Computed values

[DFT (r2SCAN)] NbMo2SiC4 (P3m1), ordering with P3m1 symmetry, 10% of pairs unlike: cell volume per atom = 13 Å³/atom
[SCAN] Pb2MnNSb (P4/mmm) (remark: not the ground state): computed bandgap energy = 0.0 eV
[SevenNet-0 (machine-learned potential)] MgSc2SnO6 (P-6m2): Voigt–Reuss–Hill shear modulus = 43.90 GPa, VRH Young's modulus = 120.0 GPa, elastic stiffness c11 = 204.5 GPa, elastic stiffness c12 = 158.9 GPa, elastic stiffness c13 = 102.9 GPa, elastic stiffness c33 = 214.5 GPa
[SCAN] Fe7Ge (I4/mmm) (remark: doubtful: it includes the strain energy of another functional's geometry): formation enthalpy = 0.0 eV/atom
[PET-OMat-S (machine-learned potential)] K2TaAlO6 (Fm-3m): cell volume per atom = 12 Å³/atom
[DFT (r2SCAN)] ordered Sn0.5Si2.5N4 (Pm), strained +2.25% in shear between [010] and [001]: threshold energy for strong absorption (10 per micrometer) = 4.864 eV, power reflection coefficient at 589 nm = 12.65 %, real refractive index (589 nm) = 2.104, extinction coefficient k at 589 nm = 0.000, real refractive index (193 nm) = 2.516, extinction coefficient k at 193 nm = 0.428
[r2SCAN+D3(BJ)] Sn2HfSe5S (Cm): mean distance d_avg of the 6 nearest atoms from the Hf site = 2.643 Å
[DFT-PBEsol] ferric antimonate (I4_1md), -1.2% (001) biaxial strain: cell volume per atom = 11 Å³/atom
[DFT-PBEsol] Sn3Ge3Se5Te (P3m1): cell parameter a = 4.093 Å, c = 20.36 Å, density = 6.166 g/cm³, mean nearest-neighbour distance = 2.824 Å
[MEAM (force field)] MnCo4Ni4 (I4/mmm): lowest ω_opt(Γ) (< 0 if imaginary) = 179.1 cm-1
[hybrid DFT (HSE06)] LiMgPtPb (F-43m): lowest ω_opt(Γ) (< 0 if imaginary) = 95.40 cm-1
[rVV10] C14H8AuSb6O2 (P-1), under an applied pressure of 3 GPa: density = 4.571 g/cm³, mean nearest-neighbour distance = 1.442 Å, average first-shell bond length around the Sb site = 2.126 Å